DFT results

Compound & Symmetry & System & Theory & Remark & Result & expt. \\
\hline
VSb$_3$Se$_8$ & No. 166 & - & rVV10 & - & volume per atom 26.6 Å³ per atom & - \\
VPt$_4$SSe$_9$ & No. 156 & Sb$_\text{Se}$ (site 8 of 9), substitution level 1/27 & r2SCAN+rVV10 & doubtful: it includes the strain energy of another functional's geometry & substitution energy 0.50 eV & - \\
AsP$_3$ & No. 146 & Sb$_\text{As}$, substitution level 1/18 & DFT-r2SCAN & - & unit cell dimension a 7.946 Å; cell parameter along the c axis 4.560 Å; mean distance between the dopant and its 3 nearest neighbours 2.574 Å; relative change in volume per atom 0.668 % & - \\
TiFe2Al5 & I4/mmm & (100) surface, 3.9 Å film & DFT-PBEsol & - & surface energy per unit area 2.06 J m⁻² & - \\
ScSeS & P-1 & - & r2SCAN+SOC & doubtful: it includes the strain energy of another functional's geometry & heat of formation -1.73 eV atom⁻¹ & - \\
palladium tin antimonide Pd$_2$Sn$_4$Sb & No. 166 & (0001) face, t$_{film}$ = 9.5 Å & r2SCAN+SOC & doubtful: it includes the strain energy of another functional's geometry & surface energy per unit area 0.64 J m⁻² & - \\
lanthanum tungsten oxide La$_2$WO$_6$ & No. 14 & V$_\text{O}^{×}$ (site 1 of 3), simulation box of 36 atoms & CAM-B3LYP & - & calculated gap between the highest occupied and lowest unoccupied levels 4.510 eV; net spin magnetic moment per cell 2 μ_B; highest spin magnetic moment among all atomic sites 0.542 μ_B & - \\
W2Co3 & Fdd2 & - & DFT-HSE06 & - & D(E) averaged from about 0.4 eV below to about 0.4 eV above E$_F$ 0.525 states/eV per atom & - \\
chalcopyrite CuGaTe$_2$ & - & Cl$_\text{Te}$, substitution level 1/16 & DFT-HSE06 & - & calculated largest spacing between adjacent energy levels near the Fermi level 1.026 eV; calculated gap between the highest occupied and lowest unoccupied levels 0.000 eV & undoped CuGaTe2 (chalcopyrite, I-42d): band gap 1.23 eV \\
Ta3Cu2 & I4/mmm & - & MS-B86bl & - & D(E) averaged from about 0.4 eV below to about 0.4 eV above E$_F$ 0.555 states/eV per atom & - \\
Ni$_3$Cu$_2$Ga intermetallic & No. 65 & (100) face, t$_{film}$ = 11.0 Å & DFT-PBEsol & - & work function Φ 4.89 eV & - \\
ordered In$_{0.375}$Ga$_{0.625}$Se & No. 156 & V$_\text{Se}^{×}$ (site 8 of 8), 64-atom cell, μ$_i$ = μ$_i$(pure element) & r2SCAN+D3(BJ) & - & defect formation energy 2.29 eV & - \\